| Compound | Space group | Theory | mn* at 15° to the bc-plane normal [m0] | Electron effective mass along a direction 15° from [001] [m0] | Electron m* (∥ b) [m0] |
|---|---|---|---|---|---|
| Cs4Ti3S14 | #15 | r2SCAN+rVV10 | 0.75 | 20 | 44 |